Formula & Space group & System & Functional & Remark & Result \\
\hline
YOI & R-3m & -1.2% biaxial strain in the (0001) plane & r²SCAN+rVV10 & - & calculated energy gap 2.37 eV \\
tetragonal HfSnS$_4$ & P$\bar{4}$m2, No. 115 & - & HSE & - & calculated minimum direct energy gap 2.024 eV \\
tetragonal Hf$_8$NiPd & P4/mmm, No. 123 & ε = +2% along [110], all other strain components zero & r²SCAN & doubtful & strain energy 4.316 meV/atom \\
CrNiPd6 & P4/mmm & - & GGA-PBEsol & not the ground state; doubtful; without LO-TO splitting & maximum zone-center phonon frequency (no LO-TO splitting) 238 cm^-1 \\